DFT results

HSE06 predicts that LiGaCr4Se8 [F-43m] has a calculated band-gap energy of 0.69 eV. HSE06 predicts that Pd₆Pt₂Sn [C2/m] has a calculated band-gap energy of 0.00 eV. r2SCAN predicts that Y₄Pd₁₅Sn [P4/mmm] has an optical reflectivity R at 450 nm of 58 %, an optical reflectivity R at 550 nm of 50 %, an optical reflectivity R at 633 nm of 49 % and an optical reflectivity R at 650 nm of 49 %. r2SCAN gives Ti₃SiC [Pnma] an EFG V_zz (Si) of 3.14 ×10²¹ V/m², a η_Q(Si) of 0.61, an EFG V_zz (C) of -0.48 ×10²¹ V/m² and a η_Q(C) of 0.80. r²SCAN+rVV10 gives Y8NTe4Se3 [R-3m] an average QTAIM charge of Y of 1.64 e, an average QTAIM charge of N of -2.23 e, an average QTAIM charge of Te of -1.44 e and an average QTAIM charge of Se of -1.69 e. r²SCAN+rVV10 predicts that GeSb₃Se₆ [R3] has an EFG V_zz (Ge) of 0.16 ×10²¹ V/m², a η_Q(Ge) of 0.00, an absolute value of the nuclear quadrupole coupling constant of germanium of 0.774 MHz and a Ge NQR frequency ν_NQR (highest line) of 0.129 MHz. r²SCAN+rVV10 predicts that the 119Sn Mössbauer spectrum of Na₂HfSnSe₄ [P2/m] has an isomer shift at Sn nuclei (CaSnO₃ or SnO₂ standard) of 3.77 mm/s, a ΔE_Q(Sn) of -0.21 mm/s, an EFG V_zz (Sn) of 2.50 ×10²¹ V/m² and a η_Q(Sn) of 0.07. r²SCAN+rVV10 gives C14H12N2O3 [P-1] a m_e* at 10° from c of 2.0 m0, an electron effective mass m_e* at 23° from a of 7.3 m0 and a m_e* at 17° from the (010) plane normal of 14 m0. r²SCAN+rVV10 predicts that La₄N₂Te₃ [Pnma] has a mean Bader atomic volume of lanthanum of 22.9 Å³, a mean Bader atomic volume of nitrogen of 17.0 Å³ and a mean Bader atomic volume of tellurium of 43.8 Å³. r2SCAN gives Ba4Pt3O9 [P1] an electron effective mass m* of 2.70 m0. r²SCAN+rVV10 predicts that NaCd₂Cl₅ [Cmcm] has a Cd 4d electron count per atom (filled states) of 10, an occupied Cd 4d band centre relative to the VBM of -6.80 eV, a Cl 3p electron count per atom (filled states) of 5.7 and an occupied Cl 3p band centre relative to the VBM of -1.61 eV. r2SCAN gives Zr2Ir2Ga [Immm] a mean Bader atomic volume of zirconium of 13.9 Å³, a mean Bader atomic volume of iridium of 23.8 Å³ and a mean Bader atomic volume of gallium of 14.7 Å³. r²SCAN+U predicts that BaLaCrTiO₆ [F4̄3m] has an energy above the convex hull of 37 meV atom⁻¹ and a mass density of 6.41 g/cm³. r²SCAN+rVV10 shifted to the HSE06 gap gives Rb₂Li₂TeSe [P4mm] a long-wavelength index of refraction of 2.05, a high-frequency dielectric constant of 4.19, an index of refraction at 589 nm of 2.15, a birefringence in the long-wavelength limit of 0.005, a birefringence Δn at 589 nm of 0.007 and a V-number of 13. r2SCAN predicts that Hf2Co3Sn2 [R3m] has an orbital-resolved DOS at E_F for Hf 5d (eV⁻¹ per Hf atom) of 0.47, an orbital-resolved DOS at E_F for Co 3d (eV⁻¹ per Co atom) of 0.69, an orbital-resolved DOS at E_F for Sn 5s (eV⁻¹ per Sn atom) of 0.012 and an orbital-resolved DOS at E_F for Sn 5p (eV⁻¹ per Sn atom) of 0.27. r2SCAN predicts that CaPdAgAu [I-4m2] has an optical reflectivity R at 450 nm of 43 %, an optical reflectivity R at 550 nm of 48 %, an optical reflectivity R at 633 nm of 58 % and an optical reflectivity R at 650 nm of 60 %. r2SCAN predicts that FeV₃S₆ [R3̄] has a Fe magnetic moment of -3.50 μB and a S magnetic moment of -0.12 μB. r²SCAN+U gives AgCuCd₂F₈ [P1̄] an average QTAIM charge of Ag of 1.28 e, an average QTAIM charge of Cu of 1.42 e, an average QTAIM charge of Cd of 1.54 e and an average QTAIM charge of F of -0.72 e. r2SCAN predicts that ScPtGe [Pnma] has a C11 of 206 GPa, a C12 of 76.8 GPa, a C13 of 83.9 GPa, a C22 of 246 GPa, a C23 of 173 GPa and a C33 of 248 GPa. r2SCAN predicts that YFeRh₄Ga₂ [P4/mmm] has a V/N of 14.9 Å³/atom. r2SCAN predicts that La₂SiO₄I₂ [P1̄] has a r2SCAN band gap without spin-orbit coupling of 3.66 eV. r2SCAN predicts that Zr₃TiAl₈ [R3m] has a V/N of 17.2 Å³/atom. r2SCAN predicts that NiIr2 [I4/mmm] has a mean Bader atomic volume of nickel of 9.7 Å³ and a mean Bader atomic volume of iridium of 14.7 Å³. r2SCAN predicts that HfCoNiSi₂ [I4̄m2] has a logarithmic volume derivative of the magnetic moment of 1.72 and a hydrostatic bulk modulus of 187 GPa. r2SCAN gives MgTaB₄ [P6/mmm] an absolute value of the nuclear quadrupole coupling constant of tantalum of 606 MHz, a Ta NQR frequency ν_NQR (highest line) of 130 MHz, an EFG V_zz (B) of 0.68 ×10²¹ V/m², a η_Q(B) of 0.00, an absolute value of the nuclear quadrupole coupling constant of boron of 0.666 MHz and a B NQR frequency ν_NQR (highest line) of 0.333 MHz. r²SCAN+rVV10 gives SrCrC [P4/nmm] a CIE L* of 63, a CIELAB a* of 4, a b* of 7 and a C* value in CIELAB color space of 8. r²SCAN+U+rVV10 predicts that Tl₂BaMnBr₆ [P2₁/c] has an EFG V_zz (Mn) of 0.65 ×10²¹ V/m², a η_Q(Mn) of 0.52, an absolute value of the nuclear quadrupole coupling constant of manganese of 5.19 MHz and a Mn NQR frequency ν_NQR (highest line) of 1.49 MHz. r2SCAN gives ScPd₉Te₂ [P4/mmm] a density of states at the Fermi energy of 0.69 per eV per atom. r2SCAN predicts that Ba₂NiCuN [P4/mmm] has a Ba 5p electron count per atom (filled states) of 6.0, a barycentre of the filled part of the Ba 5p band referenced to the Fermi energy of -13.92 eV, a Ni 3d electron count per atom (filled states) of 8.6, a barycentre of the filled part of the Ni 3d band referenced to the Fermi energy of -2.33 eV, a Cu 3d electron count per atom (filled states) of 9.9 and a barycentre of the filled part of the Cu 3d band referenced to the Fermi energy of -2.91 eV. r2SCAN gives SnRuSbO₆ [P4₂nm] an energy above the convex hull of 19 meV atom⁻¹, an E_coh per atom of 4.75 eV atom⁻¹, a mass density of 6.99 g/cm³ and a SOC-corrected formation energy of -1.500 eV atom⁻¹. r2SCAN predicts that Ti₆Fe₇Al₁₆ [Fm3̄m] (remark: metallic, and in good metals electrons carry most of the heat) has a Pugh ratio (K/G) of 1.45, a compressional wave velocity of 7.27 km/s, a v_t of 4.36 km/s, an average speed of sound of 4.82 km/s, a Debye temperature θ_D of 590 K and a minimum lattice thermal conductivity κ_min of 1.5 W/(m·K). r²SCAN+rVV10 shifted to the HSE06 gap gives Cs2RbUBr8 [P2/m] a real part of the refractive index for E ∥ b at 589 nm of 1.33, a n at 589 nm along the indicatrix axis 32° from the crystallographic c axis of 1.62 and a refractive index at 589 nm for light polarized at 50° to a of 1.90.